Computed values

r2SCAN+rVV10 gives the removal of one surface atom as H2O(g) on hydroxylated MgO(111), with 13.1 bridging OH per nm², after adsorbing 1.1 HCl per nm² (0.92 nm² cell) (remark: not checked against measurements; an upper bound) a ΔE_rem (minimum over sites found, any ligands supplied by the surface) of 0.70 eV.
G0W0@ωB97X-D3(BJ)//ωB97X-D3(BJ) predicts that gaseous SiClBr2I (name: dibromochloroiodosilane) has an ionization energy of occupied level 7, counted from the highest, degenerate levels grouped of 14.2 eV, an ionization energy of occupied level 8, counted from the highest, degenerate levels grouped of 14.5 eV and an ionization energy of occupied level 9, counted from the highest, degenerate levels grouped of 17.4 eV.
optB88-vdW//rev-vdW-DF2 gives CHCCH adsorbed on Hf/N-terminated HfN(100) (remark: the same calculation in rev-vdW-DF2 missed its lab check) a formation energy relative to CH4(g) and H2(g) of 3.62 eV.
r2SCAN gives a free-standing 2.93 nm thick (010) film of titanium disilicide (TiSi2) (Cmcm) (21-atomic-layer slab, Si-terminated on both sides, unrelaxed spacing of 1.99 Å to the subsurface Ti layer) (remark: this method missed its lab check on elements' work functions) a work function Φ of 5.22 eV.